{"compound": "melt-quenched amorphous germanium-arsenic-selenium (7 at.% Ge, 15 at.% As and 78 at.% Se)", "method": "r2SCAN+rVV10", "remark": "a learned potential made the glass", "harmonic c_V at 500 K [J/g·K]": 0.314, "harmonic c_V at 600 K [J/g·K]": 0.316}
{"compound": "melt-quenched amorphous Ta18.5Zr11.8O69.7", "method": "r2SCAN+rVV10", "remark": "a learned potential made the glass", "mean Born effective charge (BEC) on oxygen atoms [e]": -2.50, "mean Born effective charge (BEC) on tantalum atoms [e]": 5.99, "mean Born effective charge (BEC) on zirconium atoms [e]": 5.37}
{"compound": "melt-quenched amorphous SiB0.808C0.115 (mass density 2.485 g cm⁻³)", "method": "r2SCAN+rVV10", "remark": "a learned potential made the glass", "Cahill–Pohl κ_min at 300 K [W/mK]": 1.4, "Cahill-Pohl lower limit to the thermal conductivity at high T [W/mK]": 1.9, "longitudinal speed of sound [km/s]": 9.05, "shear-wave velocity V_S [km/s]": 5.23}
{"compound": "melt-quenched amorphous ZnSnO3", "system": "interstitial C atom (C_i)", "method": "HSE", "remark": "this method missed its lab check; a learned potential made the glass; only 3 of 6 sites gave a value; often inside a band", "σ[ε_vert(+2→+3) − E_VBM] over sites [eV]": 0.23}
{"compound": "melt-quenched amorphous As2S3", "method": "r2SCAN+rVV10", "remark": "a learned potential made the glass; its conductivities tend to be high", "Cahill–Pohl κ_min at 300 K [W/mK]": 0.33, "Cahill-Pohl lower limit to the thermal conductivity at high T [W/mK]": 0.33, "longitudinal speed of sound [km/s]": 2.54, "shear-wave velocity V_S [km/s]": 1.37}
{"compound": "melt-quenched amorphous Si19.5Al16.6O63.9", "method": "r2SCAN+rVV10", "remark": "a learned potential made the glass; this method failed its lab check; its conductivities tend to be low", "thermal conductivity at 300 K from Allen-Feldman theory [W/mK]": 0.997, "thermal diffusivity a (T = 300 K) [mm²/s]": 0.508}
{"compound": "melt-quenched amorphous Si23.9B6La5.3O64.8", "method": "r2SCAN+rVV10", "remark": "a learned potential made the glass", "Cahill–Pohl κ_min at 300 K [W/mK]": 0.86, "Cahill-Pohl lower limit to the thermal conductivity at high T [W/mK]": 0.94, "longitudinal speed of sound [km/s]": 4.51, "shear-wave velocity V_S [km/s]": 2.75}
{"compound": "amorphous Fe56Co20B16P8", "method": "r²SCAN", "remark": "a learned potential made the glass", "density [g/cc]": 7.40}